Formula, Symmetry, System, Method, Remark, Result
Sn2Si3C2Ge3, C2, "Sn-site Sb, on 1 of 6 sublattice sites", HSE06 hybrid DFT, -, calculated largest energy gap near the Fermi level 0.301 eV; calculated E_gap (HOMO-LUMO) 0.000 eV
TiTaAl4 (010) surface, Cmcm, 6.1 Å thick film, PBEsol+DMFT, -, calculated band-gap energy 0.00 eV
Ta2W2Se7Te, Pm, "neutral Te-on-Ta antisite (next to 6 Se), supercell size: 24 atoms", r2SCAN meta-GGA, -, electronic DOS in a window of about ±0.4 eV centered on the Fermi energy 0.389 states/eV per atom
LiFeAl2O6, C2/m, "Fe-site Co, on 1 of 5 sublattice sites", DFT (PBEsol), not the ground state, net spin magnetisation per cell 14 Bohr magnetons; highest spin moment of any atom 2.308 Bohr magnetons
K3CuC4N4, R3c, -, evGW0@r2SCAN, -, calculated largest energy gap near the Fermi level 6.944 eV; calculated E_gap (HOMO-LUMO) 6.944 eV
Mg2Cd2STe3, Pm, "S-site Cl, on 1 of 4 sublattice sites", HSE06 hybrid DFT, doubtful: it includes the strain energy of another functional's geometry, energy of substitution 1.17 eV
Ba2GeO2S2, P21/m, -, MACE-MPA-0+D3(BJ) (machine-learned potential), without LO-TO splitting, highest optical phonon frequency at Γ 667 1/cm
Mg2AuSn (110) surface, P4/mmm, 9.2 Å thick film, HSE03+SOC, doubtful: it includes the strain energy of another functional's geometry, surface energy per unit area 0.64 J m⁻²
Y4ScAs5 (001) surface, I4/m, 8.5 Å thick film, HSE06 hybrid DFT, -, electronic DOS in a window of about ±0.2 eV centered on the Fermi energy 0.020 states/eV per atom
CaMn2Bi2, P-3m1, "neutral Mn-on-Bi antisite, supercell size: 30 atoms", r2SCANh, "doubtful: the moment doesn't fit the electron count, so bands are partly filled on this k-mesh", calculated largest energy gap near the Fermi level 0.250 eV; calculated E_gap (HOMO-LUMO) 0.000 eV; net spin magnetisation per cell 5 Bohr magnetons; highest spin moment of any atom 4.418 Bohr magnetons
wurtzite-derived BeSiN2, -, "Si-site Co, on 1 of 8 sublattice sites", r2SCAN+rVV10, doubtful: the cell isn't fully relaxed, energy of substitution 6.21 eV
Hg10SSeTe8, P1, "neutral Te vacancy (site 3 of 8), 40-atom cell, from the pure elements", SevenNet-l3i5 (machine-learned potential), -, ΔE_f 1.08 eV
ZrNbGa (100) surface, I4/mmm, 9.6 Å thick film, DFT (PBEsol), -, surface energy per unit area 2.33 J m⁻²
Zn4Cd3InGa4, I4mm, -, r2SCAN+D3(BJ)-ATM, -, volume 18.5 Å³ per atom
Ca2Ni4AlSi3, C222, "Si-site Ge (4-fold site), on 1 of 9 sublattice sites", PET-OMAD-S (machine-learned potential), -, energy of substitution 0.19 eV
Ga13Si2Al5B5As25, P1, near configuration, SevenNet-l3i5+D3(BJ) (machine-learned potential), -, defect–defect interaction energy (negative if attractive) 0.071 eV